## Sc3Au2Ga4 (space group C2/m)
r2SCAN+SOC results
formation energy per atom: -0.77 eV atom⁻¹

## SrNbF6 (space group Fm-3m), -1.2% uniaxial strain along [110]
GGA-PBEsol results
average volume per atom: 20.8 Å³ per atom